crystal; space group; system; theory; result
Mg2Si3O8; C2/m; (110) surface, 14.2 Å film; SevenNet-l3i5 (machine-learned potential); surface energy γ 1.21 J/m2
ScPtIn2; Cmcm; -; GGA-PBEsol; "density of states within about 0.2 eV of the Fermi energy 0.439 states/eV per atom; polycrystalline shear modulus in the Voigt-Reuss-Hill approximation 31.77 GPa; Young's modulus (Voigt–Reuss–Hill average) 86.95 GPa; polycrystalline Poisson's ratio ν (Hill average) 0.368; polycrystalline longitudinal sound velocity 3.974 km s⁻¹; speed of sound (shear waves, polycrystal) 1.815 km s⁻¹"
Ag3Mg4Ge; R-3m; neutral Mg vacancy (V_{Mg}) (14-fold site), 32 atoms/cell; r²SCAN; "mean radial displacement of the defect's first coordination shell (positive outward) -0.054 Å; largest displacement of a host atom 0.171 Å"
Zn2HgCdTe2Se2; Pm; -; PET-MAD-S 1.6 (machine-learned potential); formation energy -0.55 eV atom⁻¹
ZrHf4Se10; C2/m; -; PET-OMAD-S+D3(BJ) (machine-learned potential); formation energy -1.31 eV atom⁻¹
CuNi2Ti; Pmmn; -; r²SCAN; theoretical energy gap 0.00 eV
La5Ca3Se8; R-3m; neutral La vacancy (V_{La}) (site 3 of 3), 32 atoms/cell; HSE; density of states within about 0.4 eV of the Fermi energy 0.292 states/eV per atom
La2CdZnAs2O2; P-4m2; Se substituting for O (site 1 of 2), 1 in 16; GW (G0W0 from r2SCAN); "theoretical maximum gap around the Fermi energy 1.659 eV; theoretical energy gap between occupied and unoccupied states 1.659 eV"
HgLi2SiSe4(1 0 0) slab; I-42m; slab thickness = 14.3 Å; GGA-PBEsol; VBM depth below vacuum 4.95 eV
ZnNaCsS2(0 0 1) slab; C2/c; slab thickness = 8.2 Å; HSE; surface energy γ 0.31 J/m2
Pd2Cr3; -; (110) surface slab, approx. thickness 8 Å, V instead of the outermost Cr; optPBE-vdW; vacuum work function 4.93 eV
Ni2LaSi2(1 0 0) slab; P4/nmm; slab thickness = 8.1 Å; r²SCAN; "average nearest-neighbour interatomic distance 2.437 Å; distance between the top and bottom atomic planes of the slab 6.173 Å; shortest interatomic distance d_min 2.249 Å"